DFT results

When SrPt2ZnGa2 (space group P-3m1) is calculated with r2SCAN meta-GGA, the density of states at the Fermi level is 0.39 per eV per atom. We ran r2SCAN meta-GGA on Mg14ZnBi (space group Amm2) and found that its density of states at the Fermi level is 0.37 per eV per atom.